First-principles data

crystal & symmetry & method & remark & result \\
\hline
K2LaIO6 & Fm-3m & DFT (r2SCAN) & - & minimum iodine–oxygen bond distance d_min 1.88 Å; minimum lanthanum–oxygen bond distance d_min 2.36 Å; minimum potassium–oxygen bond distance d_min 3.01 Å \\
cubic HfO6RhSr2 & Fm-3m, cubic & DFT (r2SCAN) & - & fractional change in magnetic moment per fractional change in volume 0.12; bulk modulus (K) 181 GPa \\
tetragonal Al2Au2Sc & I4/mmm, tetragonal & DFT (r2SCAN) & - & number of electrons in occupied 3d states per Sc atom 1.7; occupied Sc 3d band center relative to the Fermi level -1.84 eV; number of electrons in occupied 5d states per Au atom 9.6; occupied Au 5d band center relative to the Fermi level -5.65 eV; number of electrons in occupied 3p states per Al atom 2.4; occupied Al 3p band center relative to the Fermi level -3.95 eV \\
monoclinic Pt3Rh4Zn & C2/m, monoclinic & DFT (r2SCAN) & - & ε_2^inter(3 eV) 14; ε_2^inter(5 eV) 5.3 \\
orthorhombic Bi4O4Se3 & Amm2, orthorhombic & r2SCAN shifted to the HSE06 gap & - & calculated absorption onset relative to the band gap 0.91 eV; direct absorption edge (α = 10 μm⁻¹) 2.41 eV; direct-transition absorption coefficient α(589 nm) 0.48 per μm; ideal solar cell efficiency η (thickness L = 0.5 μm, direct absorption) 11.3 % \\
monoclinic AuInPd6 & C2/m, monoclinic & DFT (r2SCAN) & - & ε_2^inter(3 eV) 10; ε_2^inter(5 eV) 5.3 \\
RbGaAs & C2/m & r2SCAN+rVV10 & - & density of states effective mass for electrons 0.39 m₀; N_C (300 K) 6.2e+18 cm^-3; E_CB2 − E_CB1 0.99 eV; hole effective mass m_p* 0.63 m₀; hole DOS effective mass 1.2 m₀; N_V (300 K) 3.1e+19 cm^-3 \\
orthorhombic BaMg5Zn2 & Immm, orthorhombic & DFT (r2SCAN) & - & width of the photon-energy range with hyperbolic dispersion 0.00 eV; average interband ε₂ between 800 and 2500 nm 36 \\
orthorhombic CoCu3Y4 & Pmm2, orthorhombic & DFT (r2SCAN) & metallic, and in good metals electrons carry most of the heat & ratio of bulk modulus to shear modulus 3.12; longitudinal acoustic velocity 4.07 km/s; transverse elastic wave velocity v_t 1.93 km/s; average speed of sound 2.17 km/s; T_Debye 234 K; minimum lattice thermal conductivity κ_min 0.58 W/m-K \\
trigonal Au2GdKSb2 & P-3m1, trigonal & r2SCAN+rVV10 & - & m(Gd) 7.08 Bohr magnetons \\
C15H10ClFO & P-1 & r2SCAN+rVV10 & - & average Bader charge of C 0.09 e; average Bader charge of H 0.09 e; average Bader charge of O -1.19 e; average Bader charge of Cl -0.24 e; average Bader charge of F -0.69 e \\
La3Ni2IrZn3 & P-62m & DFT (r2SCAN) & - & magnitude of e²qQ/h at the Ni site 21.3 MHz; max. NQR freq. (Ni) 10.7 MHz; EFG tensor eigenvalue V_zz for Zn 3.42 ×10²¹ V/m²; Zn quadrupolar asymmetry parameter η_Q 0.17; magnitude of e²qQ/h at the Zn site 10.1 MHz; max. NQR freq. (Zn) 3.01 MHz \\
orthorhombic As2K8Se & Immm, orthorhombic & r2SCAN+rVV10 & - & average Bader charge of K 0.71 e; average Bader charge of As -2.07 e; average Bader charge of Se -1.58 e \\
orthorhombic Au3Pt5 & Cmmm, orthorhombic & DFT (r2SCAN) & - & average interband ε₂ between 800 and 2500 nm 48 \\
tetragonal Ir2LaNb2 & I4/mmm, tetragonal & DFT (r2SCAN) & - & volume-normalised absorption cross-section of a small spherical particle in water over 400–700 nm 13 μm²/μm³; volume-normalised absorption cross-section of a small spherical particle in water over 700–1350 nm 5.5 μm²/μm³ \\
Ti3Ir2CuGaAl2 & Amm2 & DFT (r2SCAN) & - & net spin moment 0.01 μ_B/atom \\
orthorhombic Ag3SnSr2 & Pmc21, orthorhombic & DFT (r2SCAN) & - & lightness in the CIE L*a*b* color space 81; CIELAB red-green coordinate a* -4; color parameter b* 4; metric chroma C*_ab 6 \\
rhombohedral AlGa2RhSc4 & R-3m, rhombohedral & DFT (r2SCAN) & - & number of electrons in occupied 3d states per Sc atom 1.9; occupied Sc 3d band center relative to the Fermi level -2.18 eV; number of electrons in occupied 4d states per Rh atom 8.4; occupied Rh 4d band center relative to the Fermi level -2.83 eV; number of electrons in occupied 4s states per Ga atom 1.2; occupied Ga 4s band center relative to the Fermi level -6.95 eV \\
triclinic Ti3ZnZr & P-1, triclinic & DFT (r2SCAN) & - & net spin moment 0.00 μ_B/atom \\
Cu2Au3Zn2 & C2/m & DFT (r2SCAN) & - & number of electrons in occupied 3d states per Cu atom 9.8; occupied Cu 3d band center relative to the Fermi level -2.90 eV; number of electrons in occupied 5d states per Au atom 9.8; occupied Au 5d band center relative to the Fermi level -4.82 eV; number of electrons in occupied 3d states per Zn atom 10; occupied Zn 3d band center relative to the Fermi level -7.69 eV \\
monoclinic CoInTi2 & C2/m, monoclinic & DFT (r2SCAN) & - & C11 154 GPa; C12 84.3 GPa; C13 73.7 GPa; C22 188 GPa; C23 64.7 GPa; C33 216 GPa \\
monoclinic LaSb3Te6 & P21/m, monoclinic & r2SCAN+rVV10 & - & pressure coefficient of the band gap dE_g/dP -19.3 meV/GPa; calculated band gap volume deformation potential 0.54 eV; calculated direct-gap volume deformation potential a_V -0.25 eV; bulk modulus (K) 28.0 GPa \\
Co2Sc2O7 & I41/a & r2SCAN+U & - & shear modulus 110 GPa; tensile modulus 285 GPa; Poisson's ratio 0.29; mass per unit volume 4.98 g/cm^3; bulk modulus (K) 229 GPa; universal anisotropy index (5G_V/G_R + K_V/K_R − 6) 0.20 \\
CaLa8Co4 & C2/m & DFT (r2SCAN) & - & plasma energy 2.10 eV; Fermi-surface rms average of v_F 2.66 ×10⁵ m/s; resistivity–mean free path product (ρλ) 31.7 ×10⁻¹⁶ Ω m²; smallest principal plasma frequency 1.69 eV; largest principal plasma frequency 2.49 eV; ρλ along the most favorable axis 23.2 ×10⁻¹⁶ Ω m² \\